{"formula": "NiPt3Si8", "sg": "Pm-3m", "case": "+1.2% biaxial strain in the (110) plane", "xc": "BLYP", "calculated band gap E_g [eV]": 0.0}
{"formula": "BaCuPTe4", "sg": "I-4", "xc": "r²SCAN0", "calculated band gap E_g [eV]": 1.7}
{"formula": "Cs2LiCoI6", "sg": "P-3m1", "xc": "WC", "calculated band gap E_g [eV]": 0.6}
{"formula": "NaSrSb", "sg": "P63/mmc", "case": "-0.5% [1-100] uniaxial strain", "xc": "SCAN+rVV10", "calculated band gap E_g [eV]": 0.2}